First-principles data

Q: What does r2SCAN+D3(BJ) give for an atomically thin sheet of HfSSe₃Zr (space group Cm, no. 8) (number of layers: 2) (remark: doubtful)?
A: The VBM depth below vacuum is 6.06 eV.

Task: estimate the DFT-PBEsol result for CrI₆TlV(112̄0) (space group P312, no. 149) (thickness t = 7.1 Å).
Answer: VBM depth below vacuum 5.02 eV

Q: What does BEEF-vdW give for Cd₄S₃Se₂Zn(010) (space group Cm, no. 8) (thickness t = 8.2 Å)?
A: The VBM depth below vacuum is 6.14 eV.

Task: estimate the DFT-r2SCAN result for the (100) surface of CaNi2O5 (space group Pmmn) (3.6 Å film).
Answer: VBM depth below vacuum 5.54 eV

Q: What does DFT-r2SCAN give for an atomically thin sheet of CrISe (space group Pmmn, no. 59) (number of layers: 3)?
A: The VBM depth below vacuum is 5.72 eV.

Q: What does DFT (LDA) give for the (11-20) surface of Sr2Zn2GeSn (space group P-6m2) (8.9 Å film)?
A: The VBM depth below vacuum is 3.70 eV.

Q: What does mBEEF give for CrRbSe₂(112̄0) (space group R3̄m, no. 166) (thickness t = 7.6 Å)?
A: The VBM depth below vacuum is 3.87 eV.

Q: What does DFT-PBEsol give for a film with its surfaces parallel to the (112̄0) planes of AgAs₂AuCa₂ (approximately 9 Å thick, with Li on the outermost Ag sites)?
A: The VBM depth below vacuum is 3.79 eV.

Task: estimate the rVV10 result for an atomically thin sheet of ordered Hf₀.₇₅Ti₀.₂₅Se₂ (space group P2/m, no. 10) (number of layers: 2).
Answer: VBM depth below vacuum 5.53 eV

Task: estimate the rVV10 result for an atomically thin sheet of S₆Sn₂Te (space group P3̄1m, no. 162) (number of layers: 4).
Answer: VBM depth below vacuum 6.19 eV

Task: estimate the r2SCAN+rVV10 result for the (100) surface of Ba2CoB2O6 (space group C2/m) (8.3 Å film) (remark: not the ground state).
Answer: VBM depth below vacuum 3.30 eV

Task: estimate the DFT (LDA) result for MgSeTe₃Zn₃(010) (space group Cm, no. 8) (thickness t = 6.4 Å).
Answer: VBM depth below vacuum 5.78 eV

Q: What does DFT (LDA) give for the (11-20) surface of BaSiF6 (space group R-3m) (7.2 Å film)?
A: The VBM depth below vacuum is 8.84 eV.

Q: What does MS0 give for AlBiTe₃(010) (space group P2₁/m, no. 11) (thickness t = 12.4 Å)?
A: The VBM depth below vacuum is 5.22 eV.

Task: estimate the r2SCAN+D3(BJ) result for AsHgSbSr₂(100) (space group Cmc2₁, no. 36) (thickness t = 4.6 Å).
Answer: VBM depth below vacuum 3.47 eV

Task: estimate the DFT-r2SCAN result for a neutral Cu antisite on the S site (CuS) (next to 3 Cu and 1 Zr) in a sheet of Cu₂S₃Zr (calculated in a cell of 36 atoms) (remark: doubtful).
Answer: VBM depth below vacuum 4.39 eV